| formula | space group | system | functional | remark | result |
|---|---|---|---|---|---|
| La₂PdPtSi₂ | Pc | - | AM05 | doubtful: it includes the strain energy of another functional's geometry | formation energy referenced to the I41md phases of LaPdSi and LaPtSi -2.421 meV/atom |
| Ga₆Al₂P₇Sb | P1 | Zn incorporated on the Al sublattice (ZnAl) (next to 2 P and 2 Sb), 1-in-4 replacement | BLYP | doubtful: it includes the strain energy of another functional's geometry | substitutional energy 0.97 eV |
| SrMg₂I₆ | C2/m | sheet, thickness of 2 layers | rev-vdW-DF2 | - | theoretical band gap 3.42 eV |
| AuAg4 | R-3m | - | DFT-PBEsol | - | density of states within about 0.2 eV of the Fermi energy 0.261 states/eV per atom; Hill shear modulus 35.90 GPa; Hill Young's modulus EH 98.66 GPa; elastic modulus C11 199.0 GPa; elastic modulus C12 107.8 GPa; elastic modulus C13 91.39 GPa |
| Sr₂Ca₂SiGe | Imma | - | DFT-r2SCAN | - | me* 0.38 m_e |
| Pt₇Sn₃ | C2/m | (100) face, thickness t = 15.2 Å | r2SCAN+SOC | - | surface formation energy 0.95 J/m2 |
| ScZr2Al | P4/mmm | Hf substituting for Zr, 6.25% Hf | DFT-HSE06 | - | density of states within about 0.4 eV of the Fermi energy 0.856 states/eV per atom |
| LaNi4Cu | P-6m2 | - | DFT-r2SCAN | - | a 5.003 Å; c-axis lattice parameter 3.934 Å |
| Sr₃Mg₂Au₃Sn | Amm2 | - | DFT-HSE06 | doubtful | density of states within about 0.2 eV of the Fermi energy 0.491 states/eV per atom |
| TaW2MoN4 | P-6m2 | (11-20) surface, 7.1 Å film | DFT-HSE06 | - | density of states within about 0.2 eV of the Fermi energy 0.373 states/eV per atom |
| Ga₂S₂Te | Cc | (010) face, thickness t = 13.9 Å | DFT (LDA) | - | CBM depth below vacuum 4.72 eV |
| Ti₄BiSb₃ | R3 | - | DFT-PBEsol | - | density of states within about 0.4 eV of the Fermi energy 0.625 states/eV per atom; formation energy referenced to the P213 phases of TiBi and TiSb 6.211 meV/atom |
| HfZrAg | I4mm | (110) face, thickness t = 6.8 Å | PET-OMat-S (machine-learned potential) | - | surface formation energy 1.68 J/m2 |
| Mg2ScCu | P4mm | - | DFT-r2SCAN | - | E_form -0.12 eV per atom |
| Sr2ZrTiO6 | Fm-3m | - | DFT-PBEsol | - | E_form -3.32 eV per atom |
| Ag₄CdGe₂S₇ | Cc | Se incorporated on the Ge sublattice (SeGe) (site 2 of 2), 1-in-4 replacement | AM05 | doubtful: it includes the strain energy of another functional's geometry | substitutional energy 2.29 eV |
| GeSi₁₁ | P31m | neutral Si monovacancy (VSi) (site 1 of 5), 36-atom supercell, Ge-rich conditions | DFT-r2SCAN | - | E_form 3.86 eV |
| Hf₃MoRu₂ | P4/mmm | - | MACE-MPA-0 (machine-learned potential) | - | lowest optical-branch frequency at the BZ center (negative for an imaginary mode) 66.82 1/cm |
| CaLa₂Ni₂ | Cmmm | (100) face, thickness t = 8.3 Å | DFT-r2SCAN | - | density of states within about 0.2 eV of the Fermi energy 0.942 states/eV per atom |
| CoNi₅ | P4/mmm | (110) face, thickness t = 6.9 Å | DFT-PBEsol | - | surface formation energy 2.72 J/m2 |
| In3GaAl2P6 | Pm | - | DFT-r2SCAN | - | a 5.679 Å; b lattice parameter 4.010 Å; c-axis lattice parameter 12.06 Å |
| KVCl₆ | F-43m | (110) face, thickness t = 6.8 Å | DFT-HSE06 | - | theoretical direct gap Eg,dir 2.084 eV |
| Mg₂Rh₃In | P4/mmm | (110) face, thickness t = 8.9 Å | DFT-r2SCAN | - | average nearest-neighbour interatomic distance 2.668 Å; extent of the slab's atomic coordinates along the surface normal 7.044 Å; smallest interatomic separation 2.608 Å |
| Ni2Cu | I41/amd | (001) surface, 10.5 Å film | DFT-PBEsol | - | E_vac − EF 4.99 eV |
| Bi₂Ti₄O₁₁ | P-1 | S incorporated on the O sublattice (SO) (site 5 of 6), 1-in-22 replacement | MACE-MPA-0+D3(BJ) (machine-learned potential) | - | substitutional energy 4.13 eV |
| RuIr | P-3m1 | - | DFT-PBEsol | - | density of states within about 0.2 eV of the Fermi energy 0.867 states/eV per atom; mean magnitude of the group velocity on the Fermi surface 5.232 10⁵ m/s |
| V2CdBr6 | C2/m | - | r2SCAN+D3(BJ) | not the ground state | maximum local spin moment 2.707 μ_B |
| rock-salt ZrN | Fm-3m | Li substituting for Zr, 6.25% Li | HISS | - | density of states within about 0.4 eV of the Fermi energy 0.254 states/eV per atom |
| Ni₄AuS₈ | F-43m | neutral Ni-on-S antisite (NiS) (4-fold site), 26-atom supercell, elemental reference states | DFT-HSE06 | doubtful: it includes the strain energy of another functional's geometry | E_form 1.21 eV |
| SrMg₂PtIn | I4mm | Ag incorporated on the In sublattice (AgIn), 1-in-5 replacement | HISS | - | density of states within about 0.4 eV of the Fermi energy 0.419 states/eV per atom |
| Hf₄SnGe | P4/mcc | neutral Hf monovacancy (VHf), 24-atom supercell, elemental reference states | DFT (LDA) | doubtful: it includes the strain energy of another functional's geometry | E_form 3.96 eV |
| Pd₂Au₆Al | C2/m | (100) face, thickness t = 14.1 Å | DFT-PBEsol | - | E_vac − EF 5.09 eV |